{"compound": "intermetallic Ta10AlZn", "space_group": "C2/m, No. 12", "method": "PBEsol", "density of states within about 0.4 eV of the Fermi energy [states/eV per atom]": 0.942, "ΔE_mix vs. Cmmm Ta5Al and Cmmm Ta5Zn [meV/atom]": -0.771}